DFT results

formula & system & method & remark & change in selenium 3d binding energy from its perfect-crystal value [eV] \\
\hline
sphalerite ZnSe & complex formed by a chlorine-on-selenium substitution and a hydrogen interstitial defect, charge 0, atom: Se with 4 Zn at 2.44 to 2.47 Å, 4.0 Å from the defect & HSE06 ΔSCF on r2SCAN geometries & such values missed their lab check, which had only other elements & 0.11 \\